Computed values

1. O vacancy near the interface of SiO₂ on Si₀.₂₅Ge₀.₇₅(001) at its own lattice constant, 0.1 Å into the Si0.25Ge0.75 from interface 1, total charge 0, reaction: Si-Si + HF → Si-F + H-Si: r2SCAN + harmonic transition-state theory (remark: one path at one site in one model; an end point may not be fully relaxed; the path dips below its end; only H's modes are counted; no tunnelling; not checked against measurements) kinetic isotope effect on the reverse rate constant, kH/kD, at 125 °C 2.3, kinetic isotope effect on the reverse rate constant, kH/kD, at 400 °C 1.8
2. a regular Si-Si bond near the interface of SiO2 on relaxed Si0.5Ge0.5(001), 0.7 Å into the Si0.5Ge0.5 from interface 2, total charge +1, reaction: Si-H-Si → Si-Si + H on a nearby anion: r2SCAN + harmonic transition-state theory (remark: one path at one site in one model; the products have a lower arrangement; only H's modes are counted; no tunnelling; not checked against measurements) kinetic isotope effect on the reverse rate constant, kH/kD, at 125 °C 4.4, kinetic isotope effect on the reverse rate constant, kH/kD, at 400 °C 2.5
3. O vacancy in the interfacial region of orthorhombic HfO₂(100) on amorphous SiO₂, 5.0 Å into the amorphous SiO2 from interface 1, total charge 0, reaction: Si-Si + H2O → Si-OH + H-Si: r2SCAN + harmonic transition-state theory (remark: one path at one site in one model; may include a change elsewhere in the stack; the products have a lower arrangement; only H's modes are counted, with one too many at the saddle; no tunnelling; not checked against measurements) kinetic isotope effect on the reverse rate constant, kH/kD, at 125 °C 0.9, kinetic isotope effect on the reverse rate constant, kH/kD, at 400 °C 0.9
4. Ge dangling bond backed by two Si and one Ge near the interface of SiO₂ on relaxed Si₀.₇₅Ge₀.₂₅(001), 1.4 Å into the Si0.75Ge0.25 from interface 1, total charge +1, reaction: Ge-H + H in a bond of the channel → bare Ge + H2: r2SCAN + harmonic transition-state theory (remark: one path at one site in one model; only H's modes are counted; no tunnelling; the same calculation in HSE06 missed its lab check) kinetic isotope effect on the reverse rate constant, kH/kD, at 125 °C 3.0, kinetic isotope effect on the reverse rate constant, kH/kD, at 400 °C 2.4